First-principles data

## ZrSe₂ (No. 164)
CHGNet 0.3.0+D3(BJ) (machine-learned potential) results
remark: without LO-TO splitting
highest phonon wavenumber at q = 0 (without LO–TO splitting): 192 cm^-1

## FeCoPdRu (No. 47)
PBEsol results
ΔEf: 0.18 eV/atom

## ZrHfSi₂ (No. 26)
PW91 results
remark: doubtful: it includes the strain energy of another functional's geometry
ΔEf: -0.86 eV/atom

## SnSi₆C₇ (No. 160), -2% isotropic strain within the (0001) plane
GFN1-xTB (tight binding) results
electron effective mass: 0.88 m_0

## In2Ga3N5 (R3m)
SevenNet-l3i5 (machine-learned potential) results
ΔEf: -0.21 eV/atom

## GaAlO₃ (No. 161), [0001] axis strained uniaxially by -3%
PBEsol results
hole conductivity effective mass (directional harmonic mean): 2.117 m_0
E_strained − E_unstrained: 9.030 meV per atom
uniaxial normal stress (compression negative): -10.25 GPa

## RbAu₃Se₂ (No. 164), [0001] axis strained uniaxially by +0.75%
HSE06@PBE results
computed E_gap: 2.29 eV

## NiWSi₄ (No. 22)
LDA results
remark: doubtful: it includes the strain energy of another functional's geometry
ΔEf: -0.05 eV/atom

## Hg₃S₂Se (No. 156)
Stillinger-Weber (force field) results
remark: without LO-TO splitting
highest phonon wavenumber at q = 0 (without LO–TO splitting): 344 cm^-1

## Cu₂Sc₃GaO₈ (No. 166), +3% isotropic strain within the (112̄0) plane
PBEsol+U results
maximum local spin moment: 0.824 μ_B

## Nb5MoN6 (P-6m2), -0.8% biaxial strain in the (0001) plane
PBEsol results
strain perpendicular to the (0001) plane: 0.357 %

## Ru₃Ir (No. 25)
r2SCAN results
density of states within about 0.2 eV of the Fermi energy: 0.808 states/eV per atom

## Ga₄SeS₃ (No. 6)
PET-OMat-S (machine-learned potential) results
volume per atom: 24.6 Å³ per atom

## InAlS₃ (No. 8)
vdW-DF-cx results
remark: doubtful: it includes the strain energy of another functional's geometry
ΔEf: -0.91 eV/atom

## SnSi₂Ge₃ (No. 21), -2% isotropic strain within the (001) plane
GFN1-xTB (tight binding) results
E_strained − E_unstrained: 6.163 meV per atom
average of the two in-plane principal stresses (tension taken as positive): -2.043 GPa

## NiCu2Ti (F-43m), on the lattice of AgCu2Ti
PBE results
net spin moment: 0.00 Bohr magnetons per atom